Compound  Symmetry  System  Theory  Remark  net magnetic moment μ [Bohr magnetons per atom]  lab value
Eu₂CdZn  P4/mmm  under an applied pressure of 3 GPa  GGA-PBEsol  -  3.49  -
MnNbAs2  P-3m1  -  PW91  -  0.54  -
RuMnPtNi  Pmmm  -  GGA-PBEsol  doubtful  0.69  -
NiSnNb₂O₈  C2/m  (001) in-plane biaxial strain of +0.5%  PBE+U  -  0.17  -
NiAs-type chromium antimonide  P6₃/mmc  -  WC  -  1.37  -
Cu₇Co  Pmmm  -  vdW-DF-C09  -  0.19  -
VNbO₄  I-4m2  ferromagnetic configuration  GGA-PBE  -  0.31  -
Li₃IrMn₂O₆  C2/m  -  r²SCAN  -  0.67  -
La₂FeAlO₆  R-3  -1.5% [0001] uniaxial strain  GGA-PBE  -  0.50  -
ThNi2  P6/mmm  on the lattice of ThCu2  GGA-PBEsol  -  0.00  -
CrCoBr₄  Cmmm  -  GGA-PBEsol  -  0.17  -
GdGaAl₂O₆  Cm  -  r²SCAN  -  0.70  -
FeB2N3  R32  spins ferromagnetic  GGA-PBEsol  -  0.16  -
HfMn₆Sn₆  P6/mmm  -  GGA-PBEsol  -  0.98  -
VSn₂S₅Se  P3m1  -0.8% [1-100] uniaxial strain  HSEsol  -  0.12  -
MnBr₂ (manganese(II) bromide)  C2/m  +4.5% [010]/[001] shear strain  SCAN  -  0.00  -
Mn₂SiTeO₇  Cm  (001) in-plane biaxial strain of -0.8%  WC  -  0.73  -
BiFeO3  R3m  -  LAK  -  0.99  BiFeO3 (perovskite): saturation moment per atom = 0.01 μB (in a saturating field, 5 K, weak ferromagnetism of canted antiferromagnet, epitaxial film, SQUID magnetometry)
Mn₄Co₈AlSi₃  R-3m  -  GGA-PBE  -  1.19  -
Ba₂CrSi₂O₈  P4bm  -  PBE+U  -  0.15  -
CrS₂ (chromium disulfide)  Fd-3m  relaxed from Fd-3m  LDA  -  0.67  -
EuCo₃Sn₂  P6/mmm  -  PBE+U  -  0.95  -
Nd₂V₂O₇  Fd-3m  (001) in-plane biaxial strain of -1.5%  GGA-PBEsol  -  0.73  -
BaMnSb₂  I4/mmm  uniaxially strained by +1.5% along [110], zero transverse strain  AM05  -  0.00  -